Calculated properties

Crystal & Symmetry & System & Theory & Result \\
\hline
Ga4PAs2Sb & Pm & -2.4% biaxial strain in the (001) plane & PET-MAD-S 1.6 (machine-learned potential) & energy relative to the unstrained cell 12.12 meV/atom; mean in-plane stress, positive in tension -3.532 GPa \\
perovskite CaCsF3 & - & +1.12% shear strain between [110] and [001] & DFT-PBE & energy relative to the unstrained cell 0.179 meV/atom; shear stress 0.265 GPa \\